DFT results

[N12] stannite Cu₂CdSnTe₄, Mn atom occupying a Cd lattice site (Mn_{Cd}), substitution level 1/4 (remark: doubtful: it includes the strain energy of another functional's geometry): energy of substitution = 1.20 eV
[DFT (r2SCAN)] tetragonal Ta₃WMo₂ (P4/mmm), (101) surface, film thickness 9.1 Å: γ_surf = 3.36 J/m²
[PET-OMat-S (machine-learned potential)] tetragonal Hf₂FePtSb₂ (I-42d): lowest zone-center optical phonon frequency (negative if imaginary) = 95.89 cm⁻¹
[r²SCAN+D4] hexagonal MgIn₂P₂ (P6₃/mmc), (10-10) surface, film thickness 10.2 Å: vacuum work function = 5.00 eV
[hybrid DFT (HSE06)] rhombohedral CuBiS₂ (R-3m), (11-20) surface, film thickness 4.2 Å: ⟨d_NN⟩ = 2.246 Å, slab thickness between the outermost nuclei = 1.701 Å, separation of the closest pair of atoms = 2.150 Å
[DFT (PBEsol)] K2Y2Si2SeS7 (P1): alloy formation enthalpy from the P21 parent compounds KYSiS₄ and KYSiSe₄ = 1.945 meV atom⁻¹
[r²SCAN+rVV10] rhombohedral Ti₂Cr₂C₃N (R-3m), (11-20) surface, film thickness 7.3 Å: density of states within about 0.2 eV of the Fermi energy = 0.496 states/eV per atom
[HSE12] rhombohedral TiTa₂NbMo₄ (R-3m): computed bandgap = 0.00 eV